DFT results

DFT (PBEsol) gives a (010) slab of orthorhombic AuCuSn₂ in Imm2 (5.2 Å thick layer) a specific surface energy of 1.12 J/m². DFT-LDA predicts that a (010) slab of orthorhombic TiTaAl₄ in Amm2 (7.8 Å thick layer) has a WF of 4.50 eV. MACE-MPA-0 (machine-learned potential) gives a neutral Mg interstitial in orthorhombic Ba₄Mg₂In₂Si₃Ge in Fmm2 (pure-element reservoirs, 24-atom supercell) an E_f of 0.72 eV. PBE+D3(BJ) gives trigonal Bi₅SbTe₅Se in P3m1 a heat of formation of -0.20 eV/atom. DFT (PBE) gives a (11-20) slab of rhombohedral Na₂HCl in R-3m (5.6 Å thick layer) (remark: doubtful: it includes the strain energy of another functional's geometry) a specific surface energy of 0.32 J/m². DFT (r2SCAN) gives a (010) slab of monoclinic Ni₂PAs in C2/m (5.2 Å thick layer) a WF of 5.00 eV. r2SCAN+D3(BJ) gives a Cd substitutional on In (site 3 of 3) in trigonal InAlN₂ in P3m1 (doped with 16.7% cadmium) (remark: doubtful: the moment doesn't fit the electron count, so bands are partly filled on this k-mesh) a net spin magnetization integrated over the cell of 0.843 μB and a largest atomic spin magnetic moment of 0.323 μB. DFT (PBEsol) predicts that the (11-20) surface of PdNiBi2 in P-3m1 (6.4 Å film) has an electronic DOS in a window of about ±0.2 eV centered on the Fermi energy of 0.842 states/eV per atom.